Calculated properties

Crystal, Space group, System, Functional, Remark, Result
Mn2Co2SbAs, "P-4m2, No. 115", "(2,2) superlattice", r2SCAN, doubtful, mean density of states in a window of roughly ±0.4 eV centred on EF 0.527 states/eV per atom; DOS spin polarization near EF 66.42 %; maximum local spin moment 3.706 Bohr magnetons
TiTaN, Cmmm, -, PBE, -, mean density of states in a window of roughly ±0.4 eV centred on EF 0.562 states/eV per atom
ordered InP0.5Sb0.5, "R3m, No. 160", -, r2SCAN, -, mean density of states in a window of roughly ±0.4 eV centred on EF 0.054 states/eV per atom
PtPdTe2Se2, "P2/m, No. 10", "(1,1) superlattice", rSCAN, -, mean density of states in a window of roughly ±0.4 eV centred on EF 0.376 states/eV per atom
TaNbCN, "P-6m2, No. 187", "(2,2) superlattice", MS2, -, mean density of states in a window of roughly ±0.4 eV centred on EF 0.472 states/eV per atom
HfTiPdZn, P4mm, 3 + 3 superlattice, PBEsol, -, mean density of states in a window of roughly ±0.4 eV centred on EF 0.944 states/eV per atom
Nb6IrAu, "Pm-3, No. 200", "(1,1) superlattice", vdW-DF-cx, -, mean density of states in a window of roughly ±0.4 eV centred on EF 0.904 states/eV per atom
In2Al4As4BiP, "P3m1, No. 156", "(1,1) superlattice", LAK, -, mean density of states in a window of roughly ±0.4 eV centred on EF 0.133 states/eV per atom
molybdenum diboride (MoB2), "P6_3/mmc, No. 194", -, WC, -, mean density of states in a window of roughly ±0.4 eV centred on EF 0.266 states/eV per atom
Zr4CN3, "C2/m, No. 12", -, SCAN, -, mean density of states in a window of roughly ±0.4 eV centred on EF 0.282 states/eV per atom
AlVSe2S2, "Pm, No. 6", "(1,1) superlattice", r2SCAN, -, mean density of states in a window of roughly ±0.4 eV centred on EF 0.373 states/eV per atom; DOS spin polarization near EF 44.72 %; maximum local spin moment 0.799 Bohr magnetons
ordered NbAs0.5P0.5, "Imm2, No. 44", -, rSCAN, -, mean density of states in a window of roughly ±0.4 eV centred on EF 0.257 states/eV per atom
TiVMo2N4, P-6m2, 1 + 1 superlattice, PBEsol, -, mean density of states in a window of roughly ±0.4 eV centred on EF 0.325 states/eV per atom
copper (Cu), -, -, r2SCAN, -, mean density of states in a window of roughly ±0.4 eV centred on EF 0.290 states/eV per atom
CaLaBi, "Cmm2, No. 35", "(2,2) superlattice", PBE, -, mean density of states in a window of roughly ±0.4 eV centred on EF 0.793 states/eV per atom
SnPbZrRuO6, "R3m, No. 160", "(2,2) superlattice", PBE, -, mean density of states in a window of roughly ±0.4 eV centred on EF 0.323 states/eV per atom; maximum local spin moment 1.413 Bohr magnetons
Ti4AlInN2, "P-6m2, No. 187", "(1,1) superlattice", LDA, -, mean density of states in a window of roughly ±0.4 eV centred on EF 0.482 states/eV per atom
dihafnium nitride (Hf2N), "P4_2/mnm, No. 136", -, r2SCAN, -, mean density of states in a window of roughly ±0.4 eV centred on EF 0.382 states/eV per atom
Ca2PbSn5, "Pmmm, No. 47", -, r2SCAN, -, mean density of states in a window of roughly ±0.4 eV centred on EF 0.395 states/eV per atom
W6ReMo, P2/m, 1 + 1 superlattice, r2SCAN, -, mean density of states in a window of roughly ±0.4 eV centred on EF 0.564 states/eV per atom
cubic antiperovskite Cu3PdN, -, -, PBEsol, -, mean density of states in a window of roughly ±0.4 eV centred on EF 0.146 states/eV per atom
FeNiB2, "P2_1/m, No. 11", "(2,2) superlattice", WC, "doubtful: the average over energy may be far from the value at the Fermi level itself, and can even change the other way", mean density of states in a window of roughly ±0.4 eV centred on EF 0.472 states/eV per atom
Hf2CN, "P4/nmm, No. 129", "(2,2) superlattice", PBE, -, mean density of states in a window of roughly ±0.4 eV centred on EF 0.197 states/eV per atom
Ti2MoWCN, "Pmm2, No. 25", "(2,2) superlattice", r2SCAN, -, mean density of states in a window of roughly ±0.4 eV centred on EF 0.670 states/eV per atom
TiNiCo2Si2, "P2_1/c, No. 14", "(2,2) superlattice", PBEsol, -, mean density of states in a window of roughly ±0.4 eV centred on EF 0.749 states/eV per atom
CoNiGeSi, "Pmm2, No. 25", -, rSCAN, -, mean density of states in a window of roughly ±0.4 eV centred on EF 0.510 states/eV per atom
Li2TaNbN2Cl2, "P3m1, No. 156", "(2,2) superlattice", PBEsol, -, mean density of states in a window of roughly ±0.4 eV centred on EF 0.413 states/eV per atom
YAgSn, "P6_3mc, No. 186", -, vdW-DF-cx, -, mean density of states in a window of roughly ±0.4 eV centred on EF 0.209 states/eV per atom
VSnSe4, P-3m1, -, PBE+D3(BJ), -, mean density of states in a window of roughly ±0.4 eV centred on EF 0.498 states/eV per atom; DOS spin polarization near EF 67.04 %; maximum local spin moment 1.283 Bohr magnetons
Fe2CuPtNi4, "P2/m, No. 10", "(1,1) superlattice", PBEsol, -, mean density of states in a window of roughly ±0.4 eV centred on EF 1.074 states/eV per atom; DOS spin polarization near EF -60.75 %; maximum local spin moment 2.780 Bohr magnetons
LaThAg4, "P6/mmm, No. 191", "(1,1) superlattice", r2SCAN+D3(BJ), -, mean density of states in a window of roughly ±0.4 eV centred on EF 0.743 states/eV per atom
BiRuO3, R3c, -, PBE, doubtful, mean density of states in a window of roughly ±0.4 eV centred on EF 0.630 states/eV per atom